| Crystal | Symmetry | Method | Magnetic moment [Bohr magnetons per atom] |
|---|---|---|---|
| Ce2EuS2F4 | I4/mmm, no. 139 | r2SCAN | 0.99 |
| Sr2RhIr3Sb4 | P-4m2 | r2SCAN | 0.06 |
| Zr9Co2P4 | P4/mbm, no. 127 | r2SCAN | 0.00 |
| CsNiP | P-1 | r2SCAN+rVV10 | 0.08 |